Computed values

crystal & symmetry & case & functional & formation energy from the elements [eV atom⁻¹] & expt. \\
\hline
Zr9C6As4 & P-3m1 & - & r2SCAN & -1.0 & - \\
YBa₂Na₂B₃N₆ & Fmmm & - & HSE06 & -1.0 & - \\
FeMn₆NbAs₂ & P4mm & - & r2SCAN & -0.2 & - \\
Ti9B4C7 & R-3m & - & r2SCAN & -1.0 & - \\
perovskite GaYO₃ & Pnma & - & r2SCAN & -3.0 & - \\
Al₈W₅ & I4/m & - & r2SCAN & 0.0 & - \\
GdCsI₄ & Pbcm & - & r2SCAN & -1.7 & - \\
Ga₇In₂Te₉ & C2/m & - & r2SCAN+rVV10 & -0.4 & - \\
Al₅HgMg₂BiTe₉ & P1 & - & r2SCAN+rVV10 & -0.6 & - \\
ZnF₂ & Fm3̄m & - & r2SCAN & -2.5 & ZnF2 (P42/mnm): formation enthalpy = -736.4 kJ/mol (298 K) \\
Al₁₉Co₈Li₉ & P3̄1m & - & r2SCAN & -0.3 & - \\
Zn₃PtYSr₂K & P3̄m1 & - & r2SCAN+rVV10 & -0.4 & - \\
InTe & Cmcm & - & r2SCAN+rVV10 & -0.3 & InTe (I4/mcm): formation enthalpy = -17.2 kcal/mol (298 K) \\
Ni3InSnS2 & R-3m & - & r2SCAN & -0.4 & - \\
Sr₁₁P₆O₂ & P4̄m2 & - & r2SCAN & -1.6 & - \\
ordered Ba₀.₅Ca₅.₅Si₂Se₅ & P2₁/m & - & r2SCANh & -1.9 & - \\
Sn₈HgIr₉Te₂ & P3̄m1 & - & r2SCAN & -0.2 & - \\
HfGdKO₄ & Pnma & - & r2SCAN & -3.3 & - \\
Sb & Cmce & ISPIN = 1 & r2SCAN+rVV10 & 0.0 & Sb (amorphous, IV explosive): formation enthalpy = 0.11 eV/atom (298 K) \\
NiS₂O₇ & P2₁ & - & r2SCAN+U & -1.4 & - \\
Co₂₄CsGe₂₆ & P6̄2m & - & r2SCAN & -0.1 & - \\
TaTmC₂ & Pnma & - & r2SCAN & -0.6 & - \\
Os₄TaHfSc₂ & R3̄m & - & r2SCAN & -0.6 & - \\
W₂In₂ScN₄ & R3̄m & - & r2SCAN+rVV10 & -0.8 & - \\
BiZr7W16O64 & P1 & - & r2SCAN & -2.6 & - \\
Bi₂TlRbSe₄ & R3̄m & - & r2SCAN+rVV10 & -0.7 & - \\
La₂C₃N₆ & C2/m & - & r2SCAN & -0.9 & La2C3N6 (phase not stated): formation enthalpy = -229 kcal/mol (298 K) \\
Ga₂Co & P4/mmm & - & r2SCAN+rVV10 & -0.2 & - \\
PaCu₂RbS₄ & C2/m & - & r2SCAN & -1.3 & - \\
Y₅N₃Te₃ & Cmcm & - & r2SCAN & -1.7 & - \\
Ga₃Pt₂ & P3̄m1 & - & r2SCAN & -0.6 & - \\
InAl4N5 & P21 & - & HSE06 & -1.2 & - \\